DFT results

interstitial In near the interface of amorphous SiO2 on amorphous InGaZnO4 (model 2), site in a-SiO2 at 0.6 Å from interface no. 1, coordinated by 6 O in the +3 state and by 6 O in the +1 state by HISS (remark: one site in one model; includes a wider rearrangement of the stack; not converged with the cell's size; the same calculation in HSE06 missed its lab check) -> ε(+3/+1) − E_VBM, a-InGaZnO4 2.97 eV
defect complex of C_O and H near the interface of amorphous Al2O3 on amorphous InGaZnO4, z = 1.2 Å into amorphous InGaZnO4, with z = 0 at interface 1 by HSE (remark: one site in one model; the glass itself may hold the carrier; the passivant doesn't stay bonded at the defect; includes a wider rearrangement of the stack; an unsure charge correction; its depth differs with its charge; this method missed its lab check) -> ε(+7/+5) − E_VBM, a-InGaZnO4 2.18 eV
interstitial O atom in the vicinity of the a-HfO2/a-InGaZnO4 interface, z = 5.5 Å into a-HfO2 (z = 0 at interface 2), bonding neighbors: q = +2, 2 Hf + 1 O, and q = -2, 3 Hf by r²SCAN (remark: one site in one model; a metastable level in HSE06; the glass itself may hold the carrier; the defect moves or rebonds away from this site; its depth differs with its charge; the same calculation in HSE06 missed its lab check) -> ε(+2/+1) − E_VBM, a-InGaZnO4 0.45 eV, ε(+1/0) − E_VBM, a-InGaZnO4 0.28 eV, ε(0/-1) − E_VBM, a-InGaZnO4 1.37 eV